DFT results

With DFT-r2SCAN, we obtain for one additional N atom incorporated in an amorphous Ru50Ta50 matrix (in one cell, at the highest saddle of the easiest endless path, with nearby atoms Ta 2.01, Ru 2.02, Ta 2.03, Ta 2.31 Å away, without zero-point energy) (remark: not checked against measurements; for H in metallic glasses such barriers are mostly above the measured ones; a learned potential made the glass) an activation energy of permeation (per atom, from N2 gas) of -0.17 eV and an activation energy of diffusion of 1.86 eV.

Calculations on the activated complex in the gas-phase protolytic reaction between SiHCl3 and H2O2 that yields SiCl3OOH and H2 (S = 0 pathway) with ωB97X-D3(BJ) yield a Si-H distance (breaking bond) of 1.69 Å, a Si-H Mayer bond order (breaking bond) of 0.55, a H-O distance (breaking bond) of 1.15 Å, a H-O Mayer bond order (breaking bond) of 0.49, a Si-O distance (forming bond) of 1.80 Å and a Si-O Mayer bond order (forming bond) of 0.86.

With PBEsol ΔSCF on HSE06 geometries, we obtain for an O atom (bonded to 3 Hf at 1.97 to 2.22 Å; 1.9 Å into the orthorhombic HfO2 from the interface) in a stack of orthorhombic HfO2(100) slab supported on non-crystalline Al2O3 (remark: atoms' shifts narrowly missed their lab check; one small model of the interface) a core-level O 1s binding-energy shift (relative to the mean line inside the orthorhombic HfO2) of -0.11 eV, an initial-state part of the O 1s shift (relative to the mean line inside the orthorhombic HfO2) of -0.13 eV and a final-state (screening) part of the O 1s shift (relative to the mean line inside the orthorhombic HfO2) of 0.02 eV.

With B2GP-PLYP-D3(BJ)//ωB97X-D3(BJ), we obtain for the gas-phase DI process e⁻ + La(SiH3)3 → La(SiH3)2⁺ + SiH3 + 2e⁻ accompanied by isomerization of the fragment ion (remark: not checked against measurements) a thermochemical threshold energy at 0 K of 7.58 eV.

Calculations on the gas-phase dissociation InMe(dmae) → InMe + dmae (dmae: 2-dimethylaminoethoxo) with PBE0-D3(BJ)//ωB97X-D3(BJ) (remark: not checked against measurements) yield a bond dissociation energy at 0 K of 2.22 eV.

With transition-state theory on rev-vdW-DF2//r2SCAN+rVV10, we obtain for Mo(CO)6 adsorbed on bare W(110) (1.13 nm² cell) (remark: this method missed its lab check on desorption; the adsorbed molecule has a nearly broken bond) a Arrhenius activation energy of molecular desorption (250 °C) of 4.80 eV, a log10 of the rate constant of molecular desorption in s⁻¹ (150 °C) of -37.3, a log10 of the rate constant of molecular desorption in s⁻¹ (250 °C) of -26.3, a log10 of the rate constant of molecular desorption in s⁻¹ (350 °C) of -18.9 and a log10 of the rate constant of molecular desorption in s⁻¹ (450 °C) of -13.6.

Calculations on the equilibrium in water between reactants [Sb(OH)4]⁻ + H3PO4 and products [Sb(HPO4)(OH)2(H2O)]⁻ + H2O (ligand, in any protonation state: phosphate) with ωB97M-V/SMD//B3LYP-D4 with 12 explicit outer waters plus a DLPNO-CCSD(T) correction found without them (remark: not checked against measurements, and ωB97M-V/SMD's mean absolute error on binding constants is 1.8 log units) yield a log10 of the equilibrium constant at 25 °C of 12.6.

With DFT-HSE06, we obtain for O interstitial in an amorphous In-Ga mixed oxide (In:Ga = 1:2 by moles of metal) (at a site where it rests at charge 0 as a peroxide ion, with O bonded to Ga at 1.82 Å, and O bonded to Ga at 1.81 Å, Ga at 2.22 Å, Fermi level at the conduction band minimum, against ½O2) (remark: a learned potential made the glass; not checked against measurements, and a related check on crystals missed; a single hole may be bound too weakly; one site in one model; includes a lasting rearrangement of the glass; a lower form of another sort isn't counted) a formation energy (charge -1) of 0.45 eV.

Calculations on an O atom (bonded to 3 In and 1 Ga; 3.85 Å from the defect) at interstitial H (charge -1; as a hydroxyl; nearest metals Zn at 2.5 Å, Zn at 2.5 Å, In at 2.6 Å, In at 2.9 Å and In at 3.0 Å) in amorphous multicomponent oxide with In, Ga and Zn cations in a mole ratio of 4:2:3 with LAK on r2SCAN geometries (remark: such values missed their lab check; a learned potential made the glass; it may ionize in a larger cell; metals trap two of the electrons, and in HSE06 such forms are almost never as stable as charge +1) yield a quadrupole coupling C_Q of ¹⁷O of 2.52 MHz.

Calculations on the CH3NCH2/Ir(111) adsorption system with RPBE//rev-vdW-DF2 (remark: the same calculation in rev-vdW-DF2 missed its lab check) yield an adsorption energy (negative if bound) of -0.85 eV and a formation energy (against CH4(g), NH3(g) and H2(g)) of 2.47 eV.

With DFT-PBEsol, we obtain for Sr2Au6Ga3 [R-3c] (r2SCAN structure) a product ρλ of resistivity and mean free path (constant mean free path, along a) of 23.6 ×10⁻¹⁶ Ω m², a product ρλ of resistivity and mean free path (constant mean free path, along c) of 28.3 ×10⁻¹⁶ Ω m² and a product ρλ of resistivity and mean free path (constant mean free path, from the conductivity's mean over directions) of 25.0 ×10⁻¹⁶ Ω m².

Calculations on one Al adatom on free-standing monolayer 1H-MoS2 with one Mo replaced by Re with r2SCAN+rVV10 (remark: this method missed its lab check) yield a binding energy (at its deepest site, against the free atom, positive if bound) of 1.85 eV, an energy relative to the free atom (at the transition state for passing through) of 0.82 eV, an energy relative to bulk Al (at its deepest site) of 1.89 eV, an energy relative to bulk Al (at the transition state for passing through) of 4.55 eV, an energy relative to an adatom on the pristine sheet (at its deepest site) of -0.27 eV and an energy relative to an adatom on the pristine sheet (at the transition state for passing through) of 2.39 eV.

Calculations on the reaction O-H* + AlHMe2 → O-AlHMe* + CH4 (AlHMe2 = hydridodimethylaluminium) on methylated amorphous SiO2 (a model of SiOCH), with 2.8 Si-CH3 and 1.4 OH per nm² (1.45 nm² cell) with HSE06-D3(BJ)//r2SCAN+rVV10 (remark: not checked against measurements; one patch of a glass that a learned potential made; the slab may have a lower form) yield a reaction energy (from the separated reactants to the adsorbed products) of -2.28 eV, a reaction energy (from the separated reactants to the separated products) of -2.07 eV and a desorption energy of the gaseous product of 0.21 eV.

With HISS, we obtain for O vacancy with added N near the amorphous Al2O3/amorphous InGaZn4O7 interface (0.2 angstroms inside the Al2O3 (amorphous) from interface 1) (remark: one site in one model; not checked against measurements) a binding energy (positive if bound) relative to a free N atom (charge 0 before and after) of 5.08 eV and a binding energy (positive if bound) relative to a free N atom (Fermi level at the CBM of amorphous InGaZn4O7) of 6.69 eV.

Calculations on gaseous SiF4(NMe3) (name: tetrafluoro(trimethylamine)silicon) with ωB97X-D3(BJ) yield a zero-point energy of 3.753 eV.

Calculations on N-precovered Rh(111) (6.0 × 10¹⁴ N cm⁻²): N2* → 2 N* (in-plane cell area 1.01 nm²) with rev-vdW-DF2 (remark: this method missed its lab check on clean surfaces' barriers; the layer has a lower arrangement that the search missed) yield an activation barrier from the adsorbed reactant of 3.06 eV, an energy of the transition state relative to the gas-phase reactant of 2.47 eV and an energy of the transition state less that on the clean surface, both relative to the gas of 0.92 eV.